First-principles data

hexagonal CrSnO₂ in P6₃/mmc by optB88-vdW+U -> net spin moment 0.75 Bohr magnetons per atom
rhombohedral Ba₄MgSe₅ in R3̄m by SevenNet-l3i5 (machine-learned potential) -> C44 21.26 GPa, Poisson's ratio from the Hill-averaged bulk and shear moduli 0.364, v_L (polycrystal) 3.289 km s⁻¹, transverse wave speed c_T in a polycrystalline solid 1.520 km s⁻¹, Debye temperature Θ_D from the average sound velocity 158.2 K
LaNi3Cu2 in P6/mmm, -2.4% biaxial strain in the (0001) plane by hybrid DFT (HSE06) -> V/N 14.2 A^3/atom
tetragonal TaGaAs in P4/nmm by DFT-PBEsol -> basal-plane resistivity due to electron-phonon scattering at 300 K 16.73 micro-ohm cm, e-ph resistivity at 300 K (I ∥ c) 49.22 micro-ohm cm, electron-phonon coupling strength λ 0.413, electron MFP at 300 K 7.691 nm
rhombohedral GaAl₂B₂P₅ in R3m by PET-OMat-S (machine-learned potential) -> C44 51.11 GPa, Poisson's ratio from the Hill-averaged bulk and shear moduli 0.252, empirically estimated Vickers hardness 8.913 GPa, v_L (polycrystal) 7.800 km s⁻¹, transverse wave speed c_T in a polycrystalline solid 4.493 km s⁻¹, Debye temperature Θ_D from the average sound velocity 577.1 K
La6Zr3O2 in I4/mmm by DFT (LDA) -> calculated bandgap energy 0.00 eV
rhombohedral In₂Al₃As₃Sb₂ in R3m by DFT (r2SCAN) -> lattice constant a 4.252 Å, unit-cell edge length c 52.71 Å, density ρ 4.701 g/cc, avg. NN distance r_NN 2.574 Å
tetragonal BaRuAs in P4/nmm, (001) in-plane biaxial strain of +1% by OFR2 -> V/N 28.5 A^3/atom
orthorhombic V₄ReMo₃ in Fmmm by SevenNet-0 (machine-learned potential) (remark: doubtful: it relaxed to a cell whose proportions differ from the given one's by over 8%; without LO-TO splitting) -> maximum zone-center phonon frequency (no LO-TO splitting) 241 1/cm
tetragonal InB₄P₄Sb in I4̄ by DFT (LDA) -> formation energy from the elements -0.09 eV per atom
InGa2AlSb4 in P-42m by DFT-PBEsol (remark: without LO-TO splitting) -> maximum zone-center phonon frequency (no LO-TO splitting) 306 1/cm
Ga3InAsSb2P in Pm by hybrid DFT (HSE06) -> V/N 26.4 A^3/atom